Calculated properties

Task: estimate the r2SCAN result for tetragonal BaSm2PdO5 in P4/mbm.
Answer: density 7.92 g/cm³ and energy above competing phases -33 meV/atom

Task: estimate the r2SCAN+rVV10 result for monoclinic Mg3CdIn8S16 in P2/m.
Answer: density 4.31 g/cm³, energy above competing phases 16 meV/atom and cohesive energy 3.74 eV/atom

Q: What does r2SCAN give for Ti2V2AlC3 in P63/mmc?
A: The density is 4.89 g/cm³, the cohesive energy is 6.44 eV/atom and the states at Fermi level is 0.318 per eV per atom.

Q: What does r2SCAN give for monoclinic PbGd8O13 in C2/m?
A: The density is 8.51 g/cm³, the energy above competing phases is 42 meV/atom and the cohesive energy is 6.72 eV/atom.

Task: estimate the PBEsol result for orthorhombic TiTaB3 in Cmcm.
Answer: density 9.14 g/cm³, energy above competing phases 15 meV/atom and states at Fermi level 0.15 per eV per atom

Task: estimate the r2SCAN result for 2H-SiC in P63mc.
Answer: density 3.22 g/cm³ and cohesive energy 6.43 eV/atom
Experiment gives it a density of 3.2 g/cm³ (2H wurtzite, single crystal, X-ray density, X-ray diffraction). Experiment gives SiC (phase not stated) a cohesive energy of 1250 kJ/mol.

Q: What does r2SCAN+rVV10 give for monoclinic Pd2SbTe3 in Cm?
A: The density is 8.15 g/cm³, the cohesive energy is 3.51 eV/atom and the states at Fermi level is 0.344 per eV per atom.

Q: What does r2SCAN give for Mg2Pt13Ag5 in C2/m?
A: The density is 16.57 g/cm³, the energy above competing phases is 48 meV/atom, the cohesive energy is 4.82 eV/atom and the states at Fermi level is 0.69 per eV per atom.